First-principles data

## Ge1 H1 Na1 [P21/m]
MACE-MPA-0 (machine-learned potential) results
lowest optical phonon at the zone centre (negative if imaginary): 96.33 cm⁻¹

## Al1 Ga3 N3 Sb1 [P3m1]
PET-OMat-S (machine-learned potential) results
lowest optical phonon at the zone centre (negative if imaginary): 26.09 cm⁻¹

## Cd3 Se2 Te1 [P3m1]
Stillinger-Weber (force field) results
lowest optical phonon at the zone centre (negative if imaginary): 52.04 cm⁻¹

## A15 V3Si [Pm-3n], ε_[111] = +0.8%, uniaxial
MACE-MPA-0 (machine-learned potential) results
lowest optical phonon at the zone centre (negative if imaginary): 120.7 cm⁻¹